First-principles data

K4Na2Fe(HF2)3F6 in P2 by r2SCAN+U → net spin moment 0.23 μ_B/atom